crystal, space group, theory, result
monoclinic Sc₂RuSi₂, No. 12, DFT (r2SCAN), shortest Ru–Si distance 2.34 angstrom; minimum Si–Si interatomic distance 2.43 angstrom; shortest Sc–Si distance 2.76 angstrom
triclinic BaCd₂Si₃O₉, No. 2, DFT (r2SCAN), shortest Si–O distance 1.58 angstrom; shortest Cd–O distance 2.25 angstrom; shortest Ba–O distance 2.57 angstrom
C8H8Br2CoN2S2, C2/c, r²SCAN+rVV10, shortest N–H distance 1.02 angstrom; shortest H–C distance 1.08 angstrom; shortest N–C distance 1.32 angstrom; minimum C–C interatomic distance 1.38 angstrom; shortest C–S distance 1.70 angstrom; shortest Co–S distance 2.27 angstrom
Sn4SI6, C2/m, r²SCAN+rVV10, shortest Sn–S distance 2.62 angstrom; shortest Sn–I distance 3.05 angstrom